Computed values

| compound | space group | functional | formation energy [eV/atom] |
|---|---|---|---|
| SnGeHfSiO8 | Imm2 | PBEsol | -2.33 |
| Sr3Nb2HfO9 | P-3m1 | SevenNet-l3i5 (machine-learned potential) | -2.93 |
| V2NiO3F3 | Pc | PBE+U | -2.50 |
| V2TaNbSe8 | C2/m | LDA | -0.66 |